Calculated properties

We ran HISS on a regular Si-Si bond with added OH near the interface of nitrided SiO2 on Si(001) (1.2 Å into the Si from interface 1) (remark: one site in one model; a lower structure may be missing; its rebonding leaves an atom further out short of a bond; the defect moves or rebonds away from this site; not checked against measurements) and found that its binding energy (positive if bound) relative to a free OH radical, charge 0 before and after is 2.63 eV.
When an O atom (neighbours Ga at 1.89 Å (which has 3 O), Ga at 1.89 Å (5 O), Zn at 1.96 Å (4 O); 3.18 Å from the defect) at an O vacancy (charge 0; the missing O was bonded to 2 Ga and 1 Zn; nearest metals Zn at 1.5 Å, Ga at 1.9 Å, Ga at 2.4 Å, Ga at 2.9 Å and Zn at 3.2 Å) in a-GaZnO (Ga:Zn = 1:2) is calculated with r2SCAN meta-GGA (remark: such values missed their lab check; a learned potential made the glass; includes a lasting rearrangement of the glass), the ¹⁷O NMR quadrupolar coupling parameter C_Q is 3.65 MHz and the quadrupole asymmetry parameter η is 0.61.
We ran r2SCAN on HSE06 geometries on the complex formed by Hf-site Al and Zr-site La (AlHf–LaZr) in ordered Hf₀.₅Zr₀.₅O₂ (Pc) (polar orthorhombic phase, Hf and Zr in alternate (001) planes, charge -1, spin 1/2, about C1 symmetry, nucleus: Zr with 7 O at 2.06 to 2.28 Å, 2.14 Å from the atom with the most spin) (remark: this charge is never the stable one; the isotropic part lacks core polarization; in a test radical the isotropic part was over 25% off the all-electron value) and found that its ⁹¹Zr dipolar hyperfine term T (A∥ = a_iso + 2T) is -0.32 MHz.
We ran r2SCAN+rVV10 on hafnium-doped, cation-deficient Al₀.₇₅Sc₀.₂₅N, hexagonal BN-like polymorph with planarity enforced, 6.25% dopant and 2.08% compensating vacancies on cation sites (εxx = εyy = 0% referred to the wurtzite phase's (0001) plane, one SQS realization, Al₃₂Sc₁₂Hf₃N₄₈) (remark: not checked against measurements) and found that its a lattice parameter is 3.274 Å and its unit-cell dimension along the c axis is 4.496 Å.
We ran DFT (PBEsol) on a single Co adatom on bare rutile TiO2(110) (without surface reaction) (remark: the same calculation in r2SCAN+rVV10 missed its lab check; an atom lies within the surface; depends on the slab's thickness) and found that its adatom binding energy Eb, free-atom reference (positive = bound) is 4.08 eV.
When the reaction Ru(PhEt)(chd)* → Ru(cyclo[C(CH2CH2)CHCHCHCHCH])(chd)* + H* on Ru(10-15) precovered with 5.9 NH per nm² (1.69 nm² cell, PhEt: ethylbenzene, chd: 1,3-cyclohexadiene) is calculated with RPBE//rev-vdW-DF2 (remark: a bond is so stretched that an adsorbate may be little more than its pieces; the layer rearranges into a higher form than its reference, and a lower one may exist; an adsorbate's ring lies on the surface, and has nearly left its metal; it may split as it lands; the search may have missed a lower arrangement of the layer; the reactant is unbound in this method, so this means little), the intrinsic activation energy of the surface step, from the adsorbed reactant is 1.17 eV.
When H diffusing interstitially in tetragonal tantalum (P4₂/mnm) (along the slowest axis, only weakly anisotropic, without tunneling correction) is calculated with r2SCAN+rVV10 + harmonic transition-state theory on rescaled r2SCAN geometries and vibrations (remark: the same calculation in r2SCAN missed its lab check on activation energies), the log10 of the diffusion coefficient in m²/s at 100 °C is -13.1, the log10 of the diffusion coefficient in m²/s at 400 °C is -9.9, the log10 of the diffusion coefficient in m²/s at 800 °C is -8.6, the Arrhenius activation energy Ea of diffusion at 400 °C is 0.51 eV and the log10 of the diffusion pre-exponential factor D0 (m²/s) at 400 °C is -6.1.
When the reaction N-Ta(NMe2)4* + NH3 + NH3 → N-Ta(NH2)(NMe2)3* + HNMe2 + NH3 (co-reactant's ligand exchange; following N-H* + Ta(NMe2)5 → N-Ta(NMe2)4* + HNMe2; the grafted Ta is bonded to one NH of the surface) on (0001) face of β-Si₃N₄ bearing 6.0 NH₂ and 6.0 NH per 100 Å² (simulation cell of area 1.50 nm²) is calculated with r2SCAN+rVV10, the d_Ta–N (newly formed bond, final state) is 2.02 Å.
When isolated NH₃ molecule on an unsupported 1H-MoS₂ monolayer containing a vacancy of one Mo together with all six of its S neighbours (at the saddle point for passage through the sheet) is calculated with RPBE-D3(0) on r2SCAN+rVV10 geometries (remark: the gas bonds to the opening on its way, and may stay there; the molecule can also react with the sheet), the largest antiparallel local magnetic moment (magnitude, within the PAW sphere) is 0.32 μB and the largest magnitude among the atomic moments, PAW sphere is 0.41 μB.
We ran r2SCAN meta-GGA on an O atom (bonded to 2 In and 1 Ga; 3.16 Å from the defect) at an O vacancy with one H 4.4 Å away (charge +1; as H on metal; the missing O was bonded to 1 In and 2 Ga; the metals nearest to the vacant site are Ga at 2.1 Å, Ga at 2.5 Å, In at 2.7 Å, In at 3.1 Å and Ga at 3.2 Å) in a-InGaO (In:Ga = 2:1) (remark: not checked against measurements; a learned potential made the glass; without the cell's charged background, about 0.2 eV higher per unit of positive charge; with the core hole its sign may differ) and found that its initial-state O 1s binding energy relative to the average for oxygen in the defect-free film is -0.08 eV and its initial-state O 1s core-level binding energy shift relative to the same atom in the defect-free structure is -0.05 eV.
We ran DD-PBE0 on HSE06 geometries on the complex formed by La-site Hf and La-site Hf (HfLa–HfLa) in A-lanthanum oxide (charge -1, spin 1/2, about C1 symmetry, nucleus: La with 7 O at 2.37 to 3.10 Å, with the most spin) (remark: this charge is never the stable one; the cell is far too small for this state; the isotropic part lacks core polarization) and found that its isotropic HFCC for lanthanum-139 is 53.5 MHz and its ¹³⁹La dipolar hyperfine term A_dip (A∥ = A_iso + 2A_dip) is 8.05 MHz.
When the second transition state in the aqueous cleavage of the Si-O bond of Si(CH2Cl)(CH3)2-OSiH3 (a cluster model of a silylated oxide or low-k film) by water (3 further explicit waters, in pure water, associative path; at this point: H transfer) is calculated with B3LYP-D4/C-PCM, the Si–O distance to the leaving group is 1.864 Å and the modulus of the imaginary frequency ωi is 501 1/cm.
We ran r2SCAN+rVV10 on rev-vdW-DF2 geometries on an ordered monolayer of the carboxylic acid C12H25NO2 (R-COOH → RCOO* + ½ H2, R = 11-aminoundecyl) on pristine Pt(111) (coverage 3.75 molecules nm⁻², 1 per surface cell) (remark: this kind of calculation missed its lab check; such changes were mostly too negative) and found that its change in work function after coating (Δφ) is -2.86 eV.
We ran r2SCAN+rVV10 on a gain peak (mostly the O-H stretch of hydrogen-bonded OH bonded to three Al) in the infrared difference spectrum (after less before, reacting groups only, field normal to the surface, 20 cm-1 line width) of the step O-SiMe3* + AlMe3 → O-AlMe2* + SiMe4 (earlier: SiMe3(NMe2) binds at O-H and loses NMe2 as HNMe2) on hydroxyl-covered (0001) face of alpha-Al₂O₃ with 15.3 bridged OH groups/nm² (simulation cell of 1.4 nm²) (remark: not checked against measurements; the product may have lower forms) and found that its IR intensity gain per cell, expressed as a single line of equal peak height is 7.3 km/mol.
We ran ωB97X-D3(BJ) on the homogeneous gas-phase protolytic reaction between Pt(CH₃O)Cl(CO)₂ and CH₃OH producing Pt(CH₃O)₂(CO)₂ and HCl and found that its molar reaction entropy ΔrS at T = 298 K and p = 1 bar is -25.0 J/(mol K) and its vibrational zero-point term in ΔrH is -9.9 kJ/mol.
When Fe at an interstitial site (Feᵢ) in cubic gallium arsenide (net magnetization 4 μB (q = +2), 3 μB (q = +1), metastable geometry for q = +1) is calculated with HSE06 hybrid DFT (remark: such barriers missed their lab check, and real ones can be far lower), the Marcus electron-capture barrier, q = +2 is 1.22 eV and the activation barrier for capture of a hole at charge +1, Marcus model is 0.06 eV.
When the complex formed by N-site C and Al-site Ti (CN–TiAl) in w-aluminum nitride (charge +1, spin 1/2, about C3v symmetry, nucleus: Ti with 3 N at 1.92 Å and 1 C at 1.97 Å, part of the defect, 1.97 Å from the atom with the most spin) is calculated with PBEsol on HSE06 geometries (remark: transition-metal guests' couplings missed their lab check; much of the isotropic part may be the PAW potential's error; the orbital term is left out, and may be large), the ⁴⁷Ti isotropic hyperfine coupling constant is -77.5 MHz.
When MgZnO₂:Mo (space group Pmc2₁) with Mo substituting 6.25% of Zn, [Mo_Zn] = 1.3×10²¹ cm⁻³ (ordered alloy, periodic array of neutral dopants, at the undoped r2SCAN lattice, site symmetry 1, no spin-orbit coupling) is calculated with r2SCAN meta-GGA (remark: the same calculation in HSE06 missed its lab check; another form is close in energy, and other methods may prefer it; dopant states pin the Fermi level, so the carrier count is an estimate), the optical effective mass along a of the undoped host in the rigid-band approximation at the same electron concentration is 0.353 m_0, the b-axis optical effective mass of the pure host with the Fermi level rigidly shifted to give the same electron density is 0.372 m_0 and the m_opt,∥c (undoped host, RBA, matched electron concentration) is 0.362 m_0.
When the gas-phase ligand exchange In(C2H5)2F + Zn(C2H5)2 → In(C2H5)3 + Zn(C2H5)F is calculated with CCSD(T)//ωB97X-D3(BJ) (remark: not checked against measurements), the ΔH_rxn at 298 K is 9.7 kJ/mol.
We ran optB88-vdW//rev-vdW-DF2 on CH₃OH* dissociation into CH₃* and OH* on Mo(110) with 4.5 preadsorbed N(CH₃)₂ per nm² (A = 1.12 nm²) (remark: not checked against measurements; the layer rearranges into a higher form than its reference, and a lower one may exist) and found that its ΔE of reaction with adsorbates at infinite separation is -1.56 eV.
When interstitial boron at a coherent (111) twin boundary in cubic silver (Fm3̄m) is calculated with r2SCAN (VASP) (remark: not checked against measurements), the segregation energy for the most stable site in the planar fault, with negative values meaning binding is -0.061 eV.
We ran r2SCAN ΔSCF on r2SCAN+rVV10 geometries on an F atom (bonded to W, and to Ga of the surface; F-W 2.17 Å, F-surface Ga 1.92 Å) of intact adsorbed WF6 on bare GaN(10-10) (coverage 1.01 per nm²) (remark: not checked against measurements; partly dissociated, with a bond stretched by over 18%) and found that its ΔBE(F 1s) vs. F bonded to W in WF₆(g) is -3.37 eV, its F 1s binding-energy shift excluding final-state relaxation, relative to F bound to W in gaseous WF₆ is -1.73 eV and its screening contribution to the F 1s binding energy shift with respect to F bound to W in gaseous WF₆ is -1.64 eV.
We ran HSE06-D3(BJ) on the band of the symmetric C-H stretch of CH3 bonded to Mg and Si (one mode per cell) at the reacting site after the step SiMe3(NMe2) → SiMe3* + NMe2* on bare (100) surface of MgO (simulation cell of 1.4 nm²) (remark: the product may have lower forms) and found that its average length of the stretching bonds is 1.095 Å.
We ran r2SCAN with half a core hole on an O atom (neighbours Zn at 1.92 Å (which has 4 O), Ga at 2.07 Å (5 O), Zn at 2.24 Å (5 O), In at 2.30 Å (5 O), In at 2.34 Å (5 O); 2.88 Å from the defect) at an O vacancy (charge +2; the missing O was bonded to 3 In and 1 Zn; nearest metals In at 2.3 Å, In at 2.3 Å, In at 2.4 Å, Zn at 2.8 Å and Zn at 3.3 Å) in In-Ga-Zn oxide (amorphous, 2:1:3 metal atomic ratio) (smeared by 1 eV, energy axis anchored to the peak position measured for ZnO) (remark: not checked against measurements; a learned potential made the glass) and found that its O K-edge XAS peak cross-section (1st of 4 peaks) is 1.06 Mb, its σ_abs at O K-edge peak 2 of 4 is 0.96 Mb, its oxygen K-edge X-ray absorption cross section at peak 3 of 4 is 0.87 Mb and its peak absorption cross section σ_peak at the oxygen K edge (4th peak out of 4) is 0.43 Mb.
When a Si atom (bonded to 4 O) of intact adsorbed Si(OMe)4 on bare Cu(111) (coverage 1.14 per nm²) is calculated with r2SCAN ΔSCF on r2SCAN+rVV10 geometries (remark: its lab check passed, but had no case like this; the hole is probably overscreened in this small cell), the Si 2p3/2 core-level binding energy (CLBE, Fermi-level reference, aligned to one measured peak) is 103.02 eV.
We ran rev-vdW-DF2 on the surface reaction SiHN(CH₃)₂_ads → SiN(CH₃)₂_ads + H_ads on tetragonal MoSi₂(110) terminated by both Mo and Si atoms and found that its length of the breaking Si-H bond in the transition state is 2.45 Å, its magnitude of the TS imaginary frequency with the slab atoms held fixed is 100 1/cm, its Bader charge on the adsorbate in the transition state (net) is -0.32 e and its ZPE correction to the forward barrier is -0.08 eV.
When the reaction AlCpI2* → AlI2* + (Cp)* on Al-terminated D023-ZrAl3(110) is calculated with harmonic transition-state theory on RPBE//rev-vdW-DF2, the log10(kf/s⁻¹) at 200 °C is 8.2, the log10(kf/s⁻¹) at 300 °C is 9.0, the log10(kf/s⁻¹) at 400 °C is 9.5, the base-10 logarithm of the per-site reverse rate constant in s⁻¹ at 300 °C and unit coverages is 5.6 and the log10 of the reaction probability per incident gas molecule at 300 °C is -0.2.
When the reaction Al(CH3CH(CH2)CH3)2* + RuCl2(CO)3* → Al(CH3CH(CH2)CH3)2Cl* + RuCl(CO)3* on Al/Ru-terminated RuAl(110) is calculated with rev-vdW-DF2 (remark: this method puts whole depositions too far uphill), the ΔE of reaction with adsorbates at infinite separation is -0.91 eV.
When gaseous TiCl2(OH) (name: dichloro(hydroxo)titanium) is calculated with binary-encounter-Bethe (BEB) theory on G0W0 levels//ωB97X-D3(BJ) (remark: not checked against measurements), the ⟨σ_ion v⟩ for Maxwellian electrons at kT_e = 2 eV is 2.5e-16 m³/s, the ⟨σ_ion v⟩ for Maxwellian electrons at kT_e = 3 eV is 2.4e-15 m³/s, the ⟨σ_ion v⟩ for Maxwellian electrons at kT_e = 5 eV is 1.7e-14 m³/s and the ⟨σ_ion v⟩ for Maxwellian electrons at kT_e = 10 eV is 8.8e-14 m³/s.
When an O atom (bonded to 3 Hf at 2.02 to 2.07 Å; 3.2 Å from the defect's centre; 3.6 Å into the amorphous HfO2 from the interface) at a Si dangling bond (backed by two Si and one O) with added NH2 (charge 0; 0.4 Å into the amorphous HfO2 from the interface) in a stack of HfO2 on Si(001) is calculated with HSE06 ΔSCF (remark: atoms' shifts narrowly missed their lab check; one small model of the interface), the O 1s core-level shift with respect to the mean binding energy in the interior of a-HfO₂ without the defect is -0.46 eV.
When the complex formed by Hf-site Lu and Li at an interstitial site (Lu_Hf–Liᵢ) in monoclinic hafnium oxide (charge +1, spin 1/2, about C1 symmetry, nucleus: Hf with 7 O at 2.04 to 2.22 Å, 2.14 Å from the atom with the most spin) is calculated with HSE06 hybrid DFT (remark: the isotropic part lacks core polarization), the ¹⁷⁷Hf HFC principal value Aii (lowest in magnitude) is -17.6 MHz, the intermediate-magnitude principal value of the ¹⁷⁷Hf hyperfine tensor is -18.8 MHz and the ¹⁷⁷Hf A-tensor eigenvalue of largest magnitude is -20.4 MHz.
When Ti(CH₃)Cl₃* + H* → TiCl₃* + CH₄* on Al-terminated Al₃Ti(110) with a H precoverage of 17.1 per nm² (A = 1.4 nm²) is calculated with rev-vdW-DF2 (remark: this method missed its lab check on clean surfaces' barriers; the layer rearranges into a higher form than its reference, and a lower one may exist; the search may have missed a lower arrangement of the layer; it binds differently on the clean surface), the transition-state destabilization relative to the clean surface, both energies referenced to the gas (positive = less stable) is 0.88 eV.